DFT results

When GaMe3 adsorbed on bare WC(0001), ending in W (molecularly adsorbed at 1.14 per nm²) is calculated with rev-vdW-DF2 (remark: at best metastable, as a reacted form is lower in r2SCAN+rVV10), the shortest bond from adsorbate Ga to surface W is 2.73 Å.